Simulation summary

Q: What does r²SCAN give for the recoil ejection of H from the surface of initially clean asymmetric-dimer Ge(100)-p(2×2) with HF added to a coverage of 3.1 × 10¹⁴ cm⁻² (hydrogen at a depth of 0.12 Å from the slab's highest atom, attached through 1 H–Ge bond, recoiling perpendicularly outward, 0 K, 1.28 nm² cell) (remark: Bader's method divides the host's own bonds unreliably)?
A: The average net atomic charge (Bader) per Ge atom bonded to it before the recoil is applied is 0.31 e.